HSE06 hybrid DFT predicts that the (010) surface of CsDyZnSe3 (Cmcm) (ending in Cs over 2 Se, from the bulk band edges) (remark: 4f levels left out) has an ionization potential of 3.4 eV.
r²SCAN+U predicts that the (31-1) face of monoclinic Cu2Mn3O8 (C2/m) (outermost layer O, subsurface MnO2, from the bulk band edges) has an ionization potential of 6.6 eV.
HSE06 hybrid DFT gives the (001) face of orthorhombic BaMg2O3 (Immm) (outermost layer Mg, subsurface O, from the bulk band edges) an ionization potential of 5.0 eV.
HSE06 hybrid DFT predicts that the (001) face of monoclinic As2O3 (P2_1) (outermost layer As, subsurface O, AsO and O, from the bulk band edges) has an ionization potential of 6.5 eV.